HSE06 ΔSCF on r2SCAN+rVV10 geometries predicts that a surface Si atom (bonded to 3 O, and to O of the adsorbate; 1.4 Å below the adsorbate-free surface's top heavy atom) beside the adsorbed product of the step OH* + CF3COOH → O2CCF3* + H2O on α-cristobalite SiO2(101) surface with 4.9 single silanol groups per nm² (coverage 0.61 per nm²) (remark: its lab check passed, but had no case like this; the product may have lower forms) has a Si 2p3/2 core-level binding energy (CLBE, from the surface's pre-adsorption vacuum level, aligned to one measured peak) of 109.12 eV and a Si 2p3/2 BE shift from the substrate signal of 0.43 eV.
HSE06 ΔSCF on r2SCAN+rVV10 geometries predicts that a surface Si atom (bonded to H and 3 Si, and to Ru of the adsorbate; 0.2 Å below the adsorbate-free surface's top heavy atom) beside the adsorbed product of the step Si-H* + Ru(EtCp)(dmpd) → Si-Ru(EtCp)* + Hdmpd (dmpd = 2,4-dimethylpentadienyl) on H-terminated Si(100)-(2×1) (one H per dimer atom) (coverage 0.85 per nm²) (remark: its lab check passed, but had no case like this; the product may have lower forms) has a Si 2p3/2 core-level binding energy (CLBE, from the surface's pre-adsorption vacuum level, aligned to one measured peak) of 104.04 eV and a Si 2p3/2 BE shift from the substrate signal of 0.13 eV.